Compound & Case & Method & Remark & Δ(E$_{vac}$ − E$_{VBM}$) relative to the bare film (bulk VBM, mean of the two faces) [eV] \\
\hline
unsupported 6-cation-layer HfO$_2$ (110) slab cleaved from the tetragonal P42/nmc phase & indexed with a = 3.6 Å, b = 3.6 Å, c = 5.2 Å, coverage of 1 HF per 26 Å² on each surface & one-shot HSE06 on r2SCAN+rVV10 orbitals and geometries & not checked against measurements; it may have no barrier to the lower form; the bare film was held to its symmetry; sensitive to the arrangement of H; only metastable & -0.11 \\